Computed values

When the (100) surface of ScTaO4 (scandium tantalate) (Pmn21) (5.9 Å thin film) is calculated with HISS+SOC, the calculated direct band gap is 6.536 eV.

We ran r²SCAN+D3(BJ) on Hf3S2Se3Te (Cm) and found that its calculated direct band gap is 0.637 eV.

We ran HSE06 on the (001) surface of CaV2O6 (calcium metavanadate) (C2/c) (5.6 Å thin film) and found that its calculated direct band gap is 4.533 eV.

We ran HSE12s on the (001) surface of Al2O3 (alumina) (P21/c) (10.1 Å thin film) and found that its calculated direct band gap is 4.882 eV. As measured, bulk Al2O3 (sapphire, R-3c) has a band gap of 9.0 eV (300 K).

When SnGeSSe (P21/m) is calculated with HSE06@PBE, the calculated direct band gap is 1.536 eV.

When InGa4P2As3 (I-4m2) is calculated with r²SCAN+D4, the calculated direct band gap is 1.049 eV.

When the (100) surface of ordered Mg0.5Cd0.5S (P-4m2) (18.3 Å thin film) is calculated with HISS, the calculated direct band gap is 3.539 eV.

We ran r2SCAN on Na2TlPS4 (I-42m) and found that its calculated direct band gap is 3.146 eV.